{"compound": "tetragonal TiO2", "space_group": "P4_2/mnm, no. 136", "system": "rutile-type structure, in tension along [001], other stresses relaxed", "method": "r2SCAN meta-GGA", "remark": "past the first instability in r2SCAN", "length of the most stretched Ti–O bond at 30% tensile strain [Å]": 2.256, "length of the most stretched Ti–O bond at 32.5% tensile strain [Å]": 2.287, "length of the most stretched Ti–O bond at 35% tensile strain [Å]": 2.318, "length of the most stretched Ti–O bond at 37.5% tensile strain [Å]": 2.350, "length of the most stretched Ti–O bond at 40% tensile strain [Å]": 2.382, "length of the most stretched Ti–O bond at 42.5% tensile strain [Å]": 2.415}